{"compound": "oxidation of the Si–H bond in the silicon cluster model SiH2(SiH3)–H by peracetic acid in water", "system": "3 extra explicit H2O, [etchant] = 1 M, one-step oxidation, not the lowest path found", "method": "DLPNO-CCSD(T)/CBS//B3LYP-D4 plus ωB97M-V/SMD solvation", "remark": "this method missed its lab check", "Gibbs energy barrier at 25 °C (largest rise from the reactants or any minimum reached first) [kJ/mol]": 129.7}
{"compound": "ZnInGaO4", "space_group": "R3m", "system": "Na at the Zn position, ordered structure, -1 charge state, defect concentration 1×10²⁰ cm⁻³, electron-phonon scattering neglected", "method": "HSE06 (partly with r2SCAN force constants) + T-matrix and Boltzmann transport", "remark": "the same calculation in r2SCAN missed its lab check on dopants that give free carriers; the defect's scattering is probably a little low; the change in the bonds probably reaches beyond the atoms calculated; the real, disordered material conducts heat much less well", "lattice thermal conductivity at 300 K (perpendicular to c) [W/(m K)]": 25.8, "lattice thermal conductivity at 300 K (along c) [W/(m K)]": 18.6}
{"compound": "clean Mo(110)", "system": "reaction C4H11OSi* + H2 → SiMe3(OMe) + H* at a full inhibitor layer of methoxytrimethylsilane (bound by SiMe3(OMe) → SiC4H11O* + ½ H2; 2.6 per nm²), 1.54 nm² surface unit cell, gas-phase pressure of 10 Pa", "method": "transition-state theory on r2SCAN+rVV10", "remark": "this method missed its lab check on layers' densities and losses", "Arrhenius activation energy of desorption of the gaseous product (250 °C) [eV]": 0.82, "log10 of the prefactor of desorption of the gaseous product in s⁻¹ (250 °C)": 18.2, "log10 of the rate constant of desorption of the gaseous product in s⁻¹ (250 °C)": 10.2}
{"compound": "the gas-phase dissociative electron attachment e⁻ + IrO2H2 → Ir(O)H2 + O⁻", "method": "CCSD(T)//ωB97X-D3(BJ)", "remark": "not checked against measurements; some of this molecule's thresholds have a large triples correction", "thermochemical threshold energy at 0 K [eV]": 3.50}
{"compound": "Si2H6 adsorbed on Si-terminated C54-TiSi2(111) precovered with 8.8 Si per nm²", "system": "1.36 nm² cell", "method": "RPBE//rev-vdW-DF2", "remark": "the same calculation in rev-vdW-DF2 missed its lab check on clean surfaces; an adsorbed state may be short-lived; it binds differently on the clean surface", "change in adsorption energy from the clean surface (positive if weaker) [eV]": 0.00}
{"compound": "gaseous Bi(NMe2)", "system": "name: (dimethylamido)bismuth", "method": "binary-encounter-Bethe (BEB) theory on Hartree-Fock orbitals with an ωB97M-V threshold", "remark": "not checked against measurements; its ionization threshold is unsure; a ground state's spin is unsure", "total electron-impact ionization cross section at 8 eV [Å²]": 0.210, "total electron-impact ionization cross section at 10 eV [Å²]": 1.01, "total electron-impact ionization cross section at 12 eV [Å²]": 2.03, "total electron-impact ionization cross section at 15 eV [Å²]": 3.55, "total electron-impact ionization cross section at 20 eV [Å²]": 6.26, "total electron-impact ionization cross section at 30 eV [Å²]": 9.94}
{"compound": "fluorine-modified In2O3(111) (bixbyite, bare starting surface, 10.1 substitutions/nm², each replacing one O with 2 F)", "system": "A = 1.78 nm² per surface cell", "method": "HSE06//r2SCAN+rVV10", "remark": "a rebuilt layer, which a real surface needn't reach", "shift of the vacuum level from the unmodified surface (against the potential deep in the slab) [eV]": 1.41}
{"compound": "alpha-SnO", "space_group": "P4/nmm", "system": "interstitial Mo, with the pure elements as reservoirs", "method": "r2SCAN+rVV10 with HSE06 band edges", "remark": "an unsure finite-size correction; a lower state may be missing; not checked against measurements", "formation energy with Fermi level in mid gap [eV]": 3.83, "most stable charge with Fermi level in mid gap [e]": 1}
{"compound": "wurtzite AlN co-doped with Mg (12.5% of cation sites) and Mo (4.17% of cation sites)", "system": "zero external stress, random alloy modelled by one Al40Mg6Mo2N48 SQS", "method": "r2SCAN+rVV10", "mean Bader charge of Al [e]": 2.50, "mean Bader charge of Mg [e]": 1.70, "mean Bader charge of Mo [e]": 2.27, "mean Bader charge of N [e]": -2.39}
{"compound": "shorted FeCAP made of (001)-oriented Pca21 Hf0.5Zr0.5O2 and W(110) electrodes", "system": "t = 8 cation layers, ordered alloy, bcc W strained to film, monodomain, abrupt interfaces, P = 0 for cubic fluorite, +1/2 O per outermost cation at top interface, P up (toward top)", "method": "r2SCAN+rVV10", "remark": "not checked against measurements", "out-of-plane polarization in the film's middle as a share of the bulk's [%]": 99}
{"compound": "Ga vacancy with added 2 H near the interface of amorphous SiO2 on amorphous InGaZnO4 (model 2)", "system": "2.4 Å into the a-InGaZnO4 from interface 1", "method": "r2SCAN", "remark": "one site in one model; the defect moves or rebonds away from this site; this method missed its lab check", "O-H bond length (charge state +1) [Å]": 0.973, "harmonic O-H stretch wavenumber (charge state +1) [cm-1]": 3641, "anharmonic O-H stretch wavenumber (charge state +1) [cm-1]": 3451, "harmonic O-D stretch wavenumber (charge state +1) [cm-1]": 2650, "anharmonic O-D stretch wavenumber (charge state +1) [cm-1]": 2550}
{"compound": "hydroxylated monoclinic ZrO2(-111) with 4.5 bridging OH nm⁻²", "system": "tetrakis(dimethylamido)hafnium adsorbed on a full inhibitor layer of butylphosphonic acid (bound by BuPO3H2 + OH* → PC4H10O3* + H2O; 4.5 per nm²), slab cell with a surface area of 1.33 nm²", "method": "r2SCAN+rVV10", "remark": "the reference layer relaxed to a lower form", "shortest distance from the molecule's H to an inhibitor's H [Å]": 2.10, "height of the precursor's Hf above the undisturbed layer's top heavy atom [Å]": 1.8, "net Bader charge of the adsorbed molecule [e]": 0.02}